Computed values

* BiSbTe2Se (R3m): LDA V/N 30 Å³/atom
* zabuyelite (Li2CO3), (0 0 1) facet, 5.8 Å thick layer: PBEsol (remark: doubtful: it includes the strain energy of another functional's geometry) surface formation energy 0.3 J/m^2
* ordered Cs0.25K0.25Na0.5 (P4/mmm, #123): PBE+D3(BJ) density of states within about 0.4 eV of the Fermi energy 0.659 states/eV per atom, CsK3–CsNa3 mixing energy (P4/mmm endmembers as reference) -3.868 meV per atom
* Ca2Cu6P5 (Fmmm), Hf substituting for Ca, 1 in 4: rev-vdW-DF2 (remark: doubtful: it includes the strain energy of another functional's geometry) substitution energy E_sub 2.2 eV
* Ti2HfN2O (I4mm, #107): revPBE (remark: doubtful: it includes the strain energy of another functional's geometry) heat of formation -1.9 eV per atom
* ZnNiTa6 (Pm-3, #200), point defect Mg_{Zn}, 1 out of 4: PET-OMAD-S (machine-learned potential) substitution energy E_sub 1.0 eV
* NbTaCTe (Imm2, #44), (1 0 0) facet, 6.4 Å thick layer: PET-MAD-S 1.6 (machine-learned potential) surface formation energy 0.9 J/m^2
* ordered W0.5Mo0.5Se1.5Te0.5 (C2/m, #12), two-dimensional (2D) nanosheet, 1 layer thick: r²SCAN m_e* 0.48 mₑ
* MoIrO5 (Amm2, #38), (1 1 0) facet, 4.1 Å thick layer: PBEsol work function φ 6.3 eV
* wurtzite GaAs (P63mc, #186), point defect F_{i}^{×}, As-rich environment, 36 atoms per supercell: SevenNet-l3i5 (machine-learned potential) energy of formation -2.2 eV
* WTaSi4 (C2/m, #12), point defect V_{W}^{×}, supercell of 36 atoms: r²SCAN density of states within about 0.4 eV of the Fermi energy 0.274 states/eV per atom
* ordered Hf1.5Ti0.5NbN3 (C2/m, #12), (1 0 0) facet, 20.0 Å thick layer: r²SCAN density of states within about 0.2 eV of the Fermi energy 0.345 states/eV per atom